DFT results

According to WC, Bi2 O1 S2 in C2/m has an E_f of -0.72 eV/atom.